DFT results

SiClN(CH3)2 on Co/Si-terminated CoSi2(110)
functional: rev-vdW-DF2
shortest adsorbate-to-substrate N–Si bond distance: 2.01 Å
shortest adsorbate-to-substrate Si–Co bond distance: 2.35 Å
d_min(Si_ads-Si_surf): 2.54 Å
longest C–N bond in the adsorbed species: 1.50 Å
N-Si bond length of the adsorbed species: 1.97 Å
Si-Cl bond length of the adsorbed species: 2.10 Å